DFT results

compound  symmetry  system  theory  remark  local Arrhenius slope −kB ∂ln D/∂(1/T) at 300 °C for net-transport, non-tracer D of Ca within the basal plane [eV]  log10[D_Ca (cm² s⁻¹)] for net mass transport, not tracer diffusion, at 100 °C, ⊥ c  log10[D_Ca (cm² s⁻¹)] for net mass transport, not tracer diffusion, at 300 °C, ⊥ c  log10[D_Ca (cm² s⁻¹)] for net mass transport, not tracer diffusion, at 400 °C, ⊥ c
Al4Ca  I4/mmm  at stoichiometry  PBEsol + transition-state theory with r2SCAN vibrations  the same calculation in r2SCAN missed its lab check on diffusion in compounds; a lower path may exist  3.30  -43.5  -28.9  -24.5